Calculated properties

We ran r2SCAN on hexagonal Pd<sub>2</sub>Sn<sub>3</sub> (0001) (P6<sub>3</sub>/mmc) (6.5 Å thick film) and found that its density of states within about 0.2 eV of the Fermi energy is 0.497 states/eV per atom. We ran r2SCAN on tetragonal FeCo<sub>2</sub>Pt<sub>3</sub>Ni<sub>2</sub> (110) (P4mm) (3.8 Å thick film) and found that its density of states within about 0.2 eV of the Fermi energy is 0.717 states/eV per atom, its near-E<sub>F</sub> spin polarization is -62.14 % and its maximum local spin moment is 3.301 μB. When monoclinic Fe<sub>6</sub>PtNi<sub>2</sub> (100) (C2/m) (10.5 Å thick film) is calculated with HSE06, the density of states within about 0.2 eV of the Fermi energy is 0.256 states/eV per atom, the near-E<sub>F</sub> spin polarization is -17.88 % and the maximum local spin moment is 3.413 μB. We ran HSEsol on monoclinic NiV<sub>2</sub>S<sub>4</sub> (C2/m) and found that its density of states within about 0.2 eV of the Fermi energy is 0.364 states/eV per atom.